Compound  Case  Method  Remark  Electric quadrupole coupling constant C_Q of the O-17 nucleus [MHz]
amorphous InGaZnO4 of low density (5.53 g/cm³)  O atom (bonded to 2 Ga and 1 Zn at 1.84 to 2.05 Å), defect-free, quenched sample 4  HSE06 on r²SCAN geometries  such values missed their lab check; a learned potential made the glass  4.93